We ran HSEsol on OsCd3Hg8Te8S4 [Cm] and found that its density is 7.64 g/cm³ and its energy above competing phases is 190 meV/atom.
When Bi3Sc4Te [P63/mmc] is calculated with r2SCAN+rVV10, the density is 7.34 g/cm³, the energy above competing phases is 7 meV/atom, the cohesive energy is 4.36 eV/atom and the states at Fermi level is 0.39 per eV per atom.
We ran r2SCANh on InSr15Ge16O48 [Fmm2] and found that its density is 6.35 g/cm³ and its energy above competing phases is 110 meV/atom.
When HgAg2Mg3 [P-3m1] is calculated with r2SCAN+rVV10, the density is 7.32 g/cm³, the energy above competing phases is 0 meV/atom, the cohesive energy is 2.30 eV/atom and the states at Fermi level is 0.26 per eV per atom.
When Ti4N [Pm-3m] is calculated with DFT-r2SCAN, the density is 4.74 g/cm³, the cohesive energy is 5.52 eV/atom and the states at Fermi level is 0.641 per eV per atom.
We ran DFT-r2SCAN on ScNi4As2 [P42/mnm] and found that its density is 7.75 g/cm³, its energy above competing phases is -20 meV/atom, its cohesive energy is 4.66 eV/atom and its states at Fermi level is 0.62 per eV per atom.
We ran DFT-r2SCAN on Mg16Sr3 [P63/mmc] and found that its density is 2.12 g/cm³, its energy above competing phases is 4 meV/atom, its cohesive energy is 1.79 eV/atom and its states at Fermi level is 0.39 per eV per atom.
We ran r2SCAN+rVV10 on Ni5Cr [C2/m] and found that its density is 8.96 g/cm³, its energy above competing phases is 46 meV/atom, its cohesive energy is 4.67 eV/atom and its states at Fermi level is 1.20 per eV per atom.
When YZrBi [I4/mmm] is calculated with DFT-PBEsol, the density is 8.43 g/cm³, the energy above competing phases is -8 meV/atom and the states at Fermi level is 0.99 per eV per atom.
When VSr2N3 [C2/c] is calculated with DFT-r2SCAN, the density is 4.62 g/cm³, the energy above competing phases is -206 meV/atom and the cohesive energy is 5.13 eV/atom.
When LiKF2 [P4/nmm] is calculated with DFT-r2SCAN, the density is 2.66 g/cm³, the energy above competing phases is 7 meV/atom and the cohesive energy is 4.09 eV/atom.
We ran DFT-r2SCAN on NbRh [P2/m] and found that its density is 10.37 g/cm³, its energy above competing phases is 18 meV/atom, its cohesive energy is 6.37 eV/atom and its states at Fermi level is 0.97 per eV per atom.
When Sc3AsTe2 [R-3m] is calculated with DFT-r2SCAN, the density is 5.42 g/cm³, the energy above competing phases is 6 meV/atom, the cohesive energy is 4.72 eV/atom and the states at Fermi level is 0.72 per eV per atom.
We ran r2SCAN+rVV10 on MoZn7Cd16Mg8Se32 [C2] and found that its density is 5.00 g/cm³, its energy above competing phases is 56 meV/atom and its cohesive energy is 3.06 eV/atom.
When CuPdCa [Imma] is calculated with r2SCAN+rVV10, the density is 6.67 g/cm³, the cohesive energy is 4.07 eV/atom and the states at Fermi level is 0.277 per eV per atom.
When GdAl2Si2 [P-3m1] is calculated with DFT-r2SCAN, the density is 4.38 g/cm³, the energy above competing phases is -11 meV/atom, the cohesive energy is 4.52 eV/atom and the states at Fermi level is 0.34 per eV per atom.